First-principles data

HfTe5 (Cmcm, No. 63) by r²SCAN+rVV10 (remark: only rough, in a semimetal) -> ratio of the second-greatest to the greatest of the three principal plasma energies 0.96
Zr2SiSb3 (P21/m, No. 11) by DFT (r2SCAN) -> ratio of the second-greatest to the greatest of the three principal plasma energies 0.90, share of sunlight that a flat surface absorbs 49 %, transmittance of daylight through a film 10 nm thick 18 %, plasmonic quality −ε1/ε2 at 633 nm 0.00, reflectance at 633 nm 50 %, contrast of the reflectance between polarisations at 633 nm 6 points
NbTeSe (P3m1, No. 156) by DFT (r2SCAN) -> ratio of the second-greatest to the greatest of the three principal plasma energies 1, share of sunlight that a flat surface absorbs 63 %, transmittance of daylight through a film 10 nm thick 43 %, plasmonic quality −ε1/ε2 at 633 nm 0.00, reflectance at 633 nm 36 %, contrast of the reflectance between polarisations at 633 nm 4 points
PaP2 (P4/nmm) by r²SCAN+rVV10 -> ratio of the second-greatest to the greatest of the three principal plasma energies 1, share of sunlight that a flat surface absorbs 48 %, transmittance of daylight through a film 10 nm thick 18 %, plasmonic quality −ε1/ε2 at 633 nm 0.00, reflectance at 633 nm 50 %, contrast of the reflectance between polarisations at 633 nm 1 points
NiPt2 (Pnma, No. 62) by DFT (r2SCAN) -> ratio of the second-greatest to the greatest of the three principal plasma energies 0.91, share of sunlight that a flat surface absorbs 26 %, transmittance of daylight through a film 200 nm thick 0.00 %, plasmonic quality −ε1/ε2 at 555 nm 0.74, reflectance at 555 nm 71 %, contrast of the reflectance between polarisations at 555 nm 5 points
Hf2Zr3N4 (P-3m1) by DFT (r2SCAN) -> ratio of the second-greatest to the greatest of the three principal plasma energies 1, share of sunlight that a flat surface absorbs 36 %, transmittance of daylight through a film 10 nm thick 44 %, plasmonic quality −ε1/ε2 at 633 nm 0.82, reflectance at 633 nm 62 %, contrast of the reflectance between polarisations at 633 nm 12 points
CaCu4In (F-43m, No. 216) by DFT (r2SCAN) -> ratio of the second-greatest to the greatest of the three principal plasma energies 1, share of sunlight that a flat surface absorbs 39 %, transmittance of daylight through a film 10 nm thick 18 %, plasmonic quality −ε1/ε2 at 800 nm 0.00, reflectance at 800 nm 53 %, contrast of the reflectance between polarisations at 800 nm 0 points
CsPd2Sb (P63/mmc, No. 194) by r²SCAN+rVV10 -> ratio of the second-greatest to the greatest of the three principal plasma energies 1, share of sunlight that a flat surface absorbs 51 %, transmittance of daylight through a film 10 nm thick 60 %, plasmonic quality −ε1/ε2 at 633 nm 0.00, reflectance at 633 nm 40 %, contrast of the reflectance between polarisations at 633 nm 25 points
Y2AgAl3 (Cm, No. 8) by DFT (r2SCAN) -> ratio of the second-greatest to the greatest of the three principal plasma energies 0.88, share of sunlight that a flat surface absorbs 44 %, transmittance of daylight through a film 10 nm thick 29 %, plasmonic quality −ε1/ε2 at 633 nm 0.07, reflectance at 633 nm 53 %, contrast of the reflectance between polarisations at 633 nm 12 points
beta-NiAl by DFT (r2SCAN) -> ratio of the second-greatest to the greatest of the three principal plasma energies 1, share of sunlight that a flat surface absorbs 37 %, transmittance of daylight through a film 200 nm thick 0.00 %, plasmonic quality −ε1/ε2 at 555 nm 0.00, reflectance at 555 nm 34 %, contrast of the reflectance between polarisations at 555 nm 0 points
Ti5CuGa3 (P63/mcm, No. 193) by DFT (r2SCAN) -> ratio of the second-greatest to the greatest of the three principal plasma energies 0.49, share of sunlight that a flat surface absorbs 46 %, transmittance of daylight through a film 200 nm thick 0.00 %, plasmonic quality −ε1/ε2 at 555 nm 0.00, reflectance at 555 nm 45 %, contrast of the reflectance between polarisations at 555 nm 4 points
Sc5Sb4S (I4/m, No. 87) by DFT (r2SCAN) -> ratio of the second-greatest to the greatest of the three principal plasma energies 0.97, share of sunlight that a flat surface absorbs 58 %, transmittance of daylight through a film 10 nm thick 32 %, plasmonic quality −ε1/ε2 at 633 nm 0.00, reflectance at 633 nm 41 %, contrast of the reflectance between polarisations at 633 nm 1 points
Pd3Te2 (Cmcm, No. 63) by DFT (r2SCAN) -> ratio of the second-greatest to the greatest of the three principal plasma energies 0.95, share of sunlight that a flat surface absorbs 35 %, transmittance of daylight through a film 10 nm thick 37 %, plasmonic quality −ε1/ε2 at 633 nm 0.84, reflectance at 633 nm 67 %, contrast of the reflectance between polarisations at 633 nm 6 points
Pd3Zn5 (P4/mmm, No. 123) by DFT (r2SCAN) -> ratio of the second-greatest to the greatest of the three principal plasma energies 1, share of sunlight that a flat surface absorbs 26 %, transmittance of daylight through a film 10 nm thick 31 %, plasmonic quality −ε1/ε2 at 532 nm 0.87, reflectance at 532 nm 67 %, contrast of the reflectance between polarisations at 532 nm 3 points
HoNiSn (Pnma, No. 62) by DFT (r2SCAN) -> ratio of the second-greatest to the greatest of the three principal plasma energies 0.76, share of sunlight that a flat surface absorbs 50 %, transmittance of daylight through a film 10 nm thick 33 %, plasmonic quality −ε1/ε2 at 250 nm 0.044, reflectance at 250 nm 42 %, contrast of the reflectance between polarisations at 250 nm 3 points
NbCrGe (P-62m, No. 189) by r²SCAN+rVV10 -> ratio of the second-greatest to the greatest of the three principal plasma energies 0.69, share of sunlight that a flat surface absorbs 46 %, transmittance of daylight through a film 10 nm thick 17 %, plasmonic quality −ε1/ε2 at 633 nm 0.00, reflectance at 633 nm 52 %, contrast of the reflectance between polarisations at 633 nm 7 points
HgSnSe (Cmme) by r²SCAN+rVV10 -> ratio of the second-greatest to the greatest of the three principal plasma energies 0.78, share of sunlight that a flat surface absorbs 47 %, transmittance of daylight through a film 200 nm thick 0.00 %, plasmonic quality −ε1/ε2 at 555 nm 0.00, reflectance at 555 nm 57 %, contrast of the reflectance between polarisations at 555 nm 21 points
Nb2Co3Si (P63/mmc, No. 194) by DFT (r2SCAN) -> ratio of the second-greatest to the greatest of the three principal plasma energies 0.91, share of sunlight that a flat surface absorbs 37 %, transmittance of daylight through a film 200 nm thick 0.00 %, plasmonic quality −ε1/ε2 at 555 nm 0.00, reflectance at 555 nm 57 %, contrast of the reflectance between polarisations at 555 nm 0 points
Lu3NiGa5 (P-62m, No. 189) by DFT (r2SCAN) -> ratio of the second-greatest to the greatest of the three principal plasma energies 0.98, share of sunlight that a flat surface absorbs 45 %, transmittance of daylight through a film 10 nm thick 20 %, plasmonic quality −ε1/ε2 at 633 nm 0.00, reflectance at 633 nm 56 %, contrast of the reflectance between polarisations at 633 nm 0 points
ZrTaC2 (R-3m) by DFT (r2SCAN) -> ratio of the second-greatest to the greatest of the three principal plasma energies 0.93, share of sunlight that a flat surface absorbs 45 %, transmittance of daylight through a film 10 nm thick 57 %, plasmonic quality −ε1/ε2 at 633 nm 0.00, reflectance at 633 nm 27 %, contrast of the reflectance between polarisations at 633 nm 1 points
SrNi2Al9 (P6/mmm) by DFT (r2SCAN) -> ratio of the second-greatest to the greatest of the three principal plasma energies 0.81, share of sunlight that a flat surface absorbs 37 %, transmittance of daylight through a film 10 nm thick 11 %, plasmonic quality −ε1/ε2 at 633 nm 0.02, reflectance at 633 nm 64 %, contrast of the reflectance between polarisations at 633 nm 12 points
Sc4Mg3Cu (P4/mmm, No. 123) by DFT (r2SCAN) -> ratio of the second-greatest to the greatest of the three principal plasma energies 1, share of sunlight that a flat surface absorbs 39 %, plasmonic quality −ε1/ε2 at 1550 nm 0.31, reflectance at 1550 nm 71 %, contrast of the reflectance between polarisations at 1550 nm 5 points
ordered LaTe0.75S0.25 (Pm-3m, No. 221) by r²SCAN+rVV10 -> ratio of the second-greatest to the greatest of the three principal plasma energies 1, share of sunlight that a flat surface absorbs 50 %, transmittance of daylight through a film 10 nm thick 70 %, plasmonic quality −ε1/ε2 at 633 nm 0.01, reflectance at 633 nm 28 %, contrast of the reflectance between polarisations at 633 nm 0 points
LaCuSi (P63/mmc, No. 194) by DFT (r2SCAN) -> ratio of the second-greatest to the greatest of the three principal plasma energies 1, share of sunlight that a flat surface absorbs 52 %, transmittance of daylight through a film 10 nm thick 37 %, plasmonic quality −ε1/ε2 at 633 nm 0.00, reflectance at 633 nm 44 %, contrast of the reflectance between polarisations at 633 nm 5 points
ThS (Fm-3m) by DFT (r2SCAN) -> ratio of the second-greatest to the greatest of the three principal plasma energies 1, share of sunlight that a flat surface absorbs 27 %, transmittance of daylight through a film 200 nm thick 0.00 %, plasmonic quality −ε1/ε2 at 555 nm 1.94, reflectance at 555 nm 75 %, contrast of the reflectance between polarisations at 555 nm 0 points
Co3Ni7 (C2/m, No. 12) by DFT (r2SCAN) -> ratio of the second-greatest to the greatest of the three principal plasma energies 0.97, share of sunlight that a flat surface absorbs 28 %, transmittance of daylight through a film 10 nm thick 18 %, plasmonic quality −ε1/ε2 at 633 nm 0.49, reflectance at 633 nm 67 %, contrast of the reflectance between polarisations at 633 nm 3 points
CuGa2Te4 (I-42m) by r²SCAN+rVV10 -> ratio of the second-greatest to the greatest of the three principal plasma energies 1, share of sunlight that a flat surface absorbs 67 %, transmittance of daylight through a film 10 nm thick 63 %, plasmonic quality −ε1/ε2 at 633 nm 0.00, reflectance at 633 nm 22 %, contrast of the reflectance between polarisations at 633 nm 10 points
Hf5CuPb3 (P63/mcm, No. 193) by DFT (r2SCAN) -> ratio of the second-greatest to the greatest of the three principal plasma energies 0.43, share of sunlight that a flat surface absorbs 48 %, transmittance of daylight through a film 10 nm thick 24 %, plasmonic quality −ε1/ε2 at 300 nm 0.00, reflectance at 300 nm 43 %, contrast of the reflectance between polarisations at 300 nm 3 points
La3GeN (Pm-3m, No. 221) by DFT (r2SCAN) -> ratio of the second-greatest to the greatest of the three principal plasma energies 1, share of sunlight that a flat surface absorbs 50 %, transmittance of daylight through a film 10 nm thick 28 %, plasmonic quality −ε1/ε2 at 633 nm 0.00, reflectance at 633 nm 43 %, contrast of the reflectance between polarisations at 633 nm 0 points
BaPtGaSn2 (I4mm) by DFT (r2SCAN) -> ratio of the second-greatest to the greatest of the three principal plasma energies 0.90, share of sunlight that a flat surface absorbs 39 %, transmittance of daylight through a film 200 nm thick 0.00 %, plasmonic quality −ε1/ε2 at 555 nm 0.00, reflectance at 555 nm 49 %, contrast of the reflectance between polarisations at 555 nm 4 points
La8Ge5Te (I-4, No. 82) by DFT (r2SCAN) -> ratio of the second-greatest to the greatest of the three principal plasma energies 0.79, share of sunlight that a flat surface absorbs 54 %, transmittance of daylight through a film 10 nm thick 32 %, plasmonic quality −ε1/ε2 at 633 nm 0.00, reflectance at 633 nm 43 %, contrast of the reflectance between polarisations at 633 nm 1 points
In5Bi3 (I4/mcm) by DFT (r2SCAN) -> ratio of the second-greatest to the greatest of the three principal plasma energies 1, share of sunlight that a flat surface absorbs 19 %, transmittance of daylight through a film 10 nm thick 13 %, plasmonic quality −ε1/ε2 at 532 nm 1.54, reflectance at 532 nm 82 %, contrast of the reflectance between polarisations at 532 nm 1 points